First-principles data

Interstitial Cu adjacent to a Sn-on-Si substitution in low quartz (silica) (spin-1/2 center with charge +2 and roughly C1 symmetry) was studied in HSE06 hybrid DFT, where its spin population summed over all Cu atoms equals 0.78 electrons, its spin population summed over all O atoms equals 0.21 electrons, its spin population summed over all Si atoms equals 0.00 electrons and its spin population summed over all Sn atoms equals 0.00 electrons.